Task: estimate the r2SCAN+rVV10 result for P4_2/mnm GeO2(100) on a P4_2/nmc HfO2(001) substrate, lattice match 2.
Answer: work of separation 2.07 J/m², shortest distance across 1.80 Å and interface dipole 0.858 eV

Q: What does r2SCAN+rVV10 give for R-3m NaYS2(0001) on P-3m1 La2O3(0001)?
A: The work of separation is 0.557 J/m², the shortest distance across is 2.49 Å and the interface dipole is -1.47 eV.

Q: What does r2SCAN+rVV10 give for C2/m SrBi2O4(100) on a P2/c ScNbO4(110) substrate?
A: The work of separation is 0.472 J/m², the shortest distance across is 2.14 Å and the interface dipole is -1.50 eV.

Task: estimate the r2SCAN+rVV10 result for I4_1/amd Zr9S2(001) on a Fm-3m TiN(100) substrate.
Answer: work of separation 2.86 J/m², shortest distance across 2.16 Å and contact potential 0.822 eV

Q: What does r2SCAN+rVV10 give for Pm-3m KMnF3(100) on an I4/mmm Sr2ZnN2(001) substrate?
A: The work of separation is 1.41 J/m², the shortest distance across is 2.07 Å and the interface dipole is 2.20 eV.

Task: estimate the r2SCAN+rVV10 result for Fm-3m GeTe(100) on a F-43m SiC(100) substrate, lattice match 2.
Answer: work of separation 3.81 J/m², shortest distance across 1.99 Å and interface dipole -0.0312 eV

Q: What does r2SCAN+rVV10 give for P2/c InNbO4(110) on Cmce FeSi2(010)?
A: The work of separation is 2.00 J/m², the shortest distance across is 1.69 Å and the interface dipole is -0.827 eV.

Task: estimate the r2SCAN+rVV10 result for F-43m AlP(111)A on a P6_3/mmc BaAgP(0001) substrate.
Answer: work of separation 0.554 J/m², shortest distance across 3.17 Å and interface dipole 1.82 eV